MACE-MPA-0 (machine-learned potential) run on Sc4Te4Se [C2/m], (110) surface, 7.5 Å film finished: surface energy per unit area = 0.80 J/m^2
r²SCAN+rVV10 run on V7Rh [I4/mmm, #139], Cr substitutional on vanadium (next to 1 Rh and 13 V), 1-in-28 replacement finished: substitution energy = 0.21 eV
r²SCAN+D3(BJ)-ATM run on ZnIrF6 [R-3, #148], neutral Cu in an interstitial position, 32-atom cell, chemical potentials of the pure elements (remark: doubtful: it includes the strain energy of another functional's geometry) finished: formation energy E_f = 0.42 eV
HSE06 run on C15 TiCo2 finished: electronic DOS in a window of about ±0.4 eV centered on the Fermi energy = 0.894 states/eV per atom
HSEsol run on Nb2GaN [P63/mmc], (10-10) surface, 10.8 Å film finished: computed VBM–CBM gap = 0.00 eV
optPBE-vdW run on MgLa2SiO6 [I4/m, #87] finished: reciprocal of the direction-averaged inverse hole effective mass = 1.510 m_e
HISS run on ordered Sr0.2Ca0.8S(010) slab [C2/m, #12], film thickness 8.1 Å finished: E_vac − E_VBM = 5.36 eV
PBEsol run on Pd3Ni3GeSi2 [P31m, #157], Co substitutional on Si, 1-in-6 replacement finished: electronic DOS in a window of about ±0.4 eV centered on the Fermi energy = 0.474 states/eV per atom, spin polarisation near the Fermi level = -27.65 %, net spin magnetization integrated over the cell = 3.14 μB, largest atomic spin magnetic moment = 1.984 μB
PET-OMat-S (machine-learned potential) run on RuIrCu2Al8 [C222, #21], Zn substitutional on Al (next to 11 Al, 2 Cu, 1 Ir and 1 Ru), 1-in-24 replacement finished: substitution energy = 0.49 eV
HSE06 run on Ag2SiAs2(110) slab [I-42d, #122], film thickness 9.6 Å finished: electron affinity (EA) = 3.82 eV
HSE12s run on Ta4SnC2As [P-6m2, #187], W substitutional on Ta (site 1 of 2), 1-in-16 replacement finished: electronic DOS in a window of about ±0.4 eV centered on the Fermi energy = 0.334 states/eV per atom
HSE12s run on ScInSnF6 [P3, #143], nanosheet, 1L finished: computed VBM–CBM gap = 4.78 eV
r²SCAN+SOC run on stannite-type Cu2CdSiTe4, Se substitutional on Te, 1-in-16 replacement (remark: doubtful: it includes the strain energy of another functional's geometry) finished: substitution energy = -0.37 eV
r2SCAN run on W4Mo5(110) slab [I4/mmm, #139], film thickness 6.7 Å finished: work function = 4.78 eV
PBEsol run on TiPt4Ni3Si8 [Pm, #6], neutral Ti antisite on the Ni site (site 2 of 3), 32-atom cell, chemical potentials of the pure elements finished: formation energy E_f = 0.17 eV
HSE06+D3(BJ) run on ordered PtS0.5Te1.5 [C2/m, #12] finished: electronic DOS in a window of about ±0.4 eV centered on the Fermi energy = 0.158 states/eV per atom
WC run on TaV5C6 [C2/m] finished: electronic DOS in a window of about ±0.4 eV centered on the Fermi energy = 0.555 states/eV per atom
LDA run on LaNiSi2 [R-3m, #166] (remark: doubtful: it includes the strain energy of another functional's geometry) finished: enthalpy of formation = -0.82 eV per atom
DD-r²SCANH run on Ba2LaTaO6 [R-3, #148], Mg substitutional on Ba, 1-in-6 replacement finished: computed maximum gap around the Fermi energy = 6.014 eV, computed HOMO-LUMO gap = 6.014 eV
r2SCAN run on TiNbAu(100) slab [P4/nmm, #129], film thickness 8.3 Å finished: work function = 3.75 eV
r2SCAN run on Fe8Au [C2/m, #12] finished: net spin moment = 2.41 μ_B/atom
GAM run on Cu2CoCrO4 [C2/m, #12], vanadium substitutional on Cr, 1-in-4 replacement finished: net spin magnetization integrated over the cell = 1 μB, largest atomic spin magnetic moment = 2.904 μB
HSEsol run on In2Al2PSb3(010) slab [Cm, #8], film thickness 6.6 Å finished: E_vac − E_VBM = 5.36 eV
r²SCAN+rVV10 run on Na4CoO4 [P-1, #2], neutral O vacancy (site 3 of 4), 36-atom cell, chemical potentials of the pure elements (remark: not the ground state; doubtful: it includes the strain energy of another functional's geometry) finished: formation energy E_f = 3.18 eV
vdW-DF-cx run on Sc2As(001) slab [P4/nmm, #129], film thickness 7.4 Å finished: electronic DOS in a window of about ±0.2 eV centered on the Fermi energy = 0.984 states/eV per atom
HISS run on Pd2Sn3(0001) slab [P63/mmc, #194], film thickness 13.0 Å finished: work function = 4.03 eV
r²SCAN-L run on AgPd5Al [P1] (remark: doubtful: it includes the strain energy of another functional's geometry) finished: enthalpy of formation = -0.33 eV per atom
PBEsol run on CsRbTe [P4/nmm], neutral Te vacancy, 24-atom cell, from the pure elements finished: formation energy E_f = 3.51 eV
PBEsol run on Sr2CuGe2O7(100) slab [P-421m, #113], film thickness 8.3 Å finished: largest atomic spin magnetic moment = 0.499 μB
SCAN+rVV10 run on δ′-Ti2N [I41/amd, #141], S substitutional on N, 1-in-10 replacement finished: electronic DOS in a window of about ±0.4 eV centered on the Fermi energy = 0.484 states/eV per atom
MS-PBEl run on La2SeF2Cl2 [R-3m, #166], nanosheet, thickness of 2 layers finished: reciprocal of the direction-averaged inverse hole effective mass = 0.653 m_e
LDA run on Ti3Pt2PdZn2Al(010) slab [Amm2, #38], film thickness 6.4 Å finished: work function = 4.06 eV